{"compound": "Li₄NiTiO₆ (lithium nickel titanium oxide)", "space_group": "C2, #5", "method": "r²SCAN+U", "conduction-band effective mass [m_0]": 3.60}
{"compound": "TlCu₂BrCl₂", "space_group": "P2₁/m, #11", "method": "r²SCAN+rVV10", "conduction-band effective mass [m_0]": 0.62}
{"compound": "BaSnS₂ (barium tin sulfide)", "space_group": "Pnma, #62", "method": "r²SCAN+rVV10", "conduction-band effective mass [m_0]": 0.66}
{"compound": "Na4SrSi2Te6", "space_group": "C2", "method": "r²SCAN+rVV10", "conduction-band effective mass [m_0]": 0.53}
{"compound": "BaCuInP₂ (barium copper indium phosphide)", "space_group": "C2/m, #12", "method": "r2SCAN", "conduction-band effective mass [m_0]": 0.31}
{"compound": "ScInCrF₆ (scandium indium chromium fluoride)", "space_group": "C2, #5", "method": "r²SCAN+U", "conduction-band effective mass [m_0]": 8.60}
{"compound": "Mn2Os(CN)6", "space_group": "P-31m", "method": "r2SCAN", "conduction-band effective mass [m_0]": 0.98}
{"compound": "Ni(VO)₂(PO₄)₂", "space_group": "P2₁/c, #14", "method": "r²SCAN+U", "conduction-band effective mass [m_0]": 5.80}
{"compound": "Rb3CaV2O8", "space_group": "C2/m", "method": "r2SCAN", "conduction-band effective mass [m_0]": 27.00}
{"compound": "La2I3Cl3", "space_group": "P-6", "method": "r²SCAN+rVV10", "conduction-band effective mass [m_0]": 5.20}
{"compound": "BaBe₂N₂ (barium beryllium nitride)", "space_group": "I4/mcm, #140", "method": "r2SCAN", "conduction-band effective mass [m_0]": 0.48}
{"compound": "SrAgP (strontium silver phosphide)", "space_group": "P6₃/mmc, #194", "method": "r2SCAN", "conduction-band effective mass [m_0]": 0.53}
{"compound": "MgGa₂HfO₆ (magnesium gallium hafnium oxide)", "space_group": "R3, #146", "method": "r2SCAN", "conduction-band effective mass [m_0]": 0.39}
{"compound": "Th₉PaO₂₀ (thorium protactinium oxide)", "space_group": "P1̄, #2", "method": "r2SCAN", "conduction-band effective mass [m_0]": 13.00}
{"compound": "Li₂CrPoO₆", "space_group": "R3, #146", "method": "r2SCAN", "conduction-band effective mass [m_0]": 3.90}
{"compound": "La₂OS₂", "space_group": "Ibam, #72", "method": "r2SCAN", "conduction-band effective mass [m_0]": 0.48}